| Compound | Space group | System | Theory | On-site force constant of Ce (softest direction) [eV/Å²] | On-site force constant of Ce (intermediate direction) [eV/Å²] | On-site force constant of Ce (stiffest direction) [eV/Å²] |
|---|---|---|---|---|---|---|
| Ga1 In1 O4 Zn1 | R3m | Ce-for-Zn substitution (CeZn), ordered host, defect in charge state +2 | r2SCAN | 18.4 | 18.4 | 24.6 |